Q: What does LDA give for SbAsP6 (R3) (remark: doubtful: it includes the strain energy of another functional's geometry)?
A: The energy of mixing from AsP3 and SbP3 in the R3 structure is 10.95 meV/atom.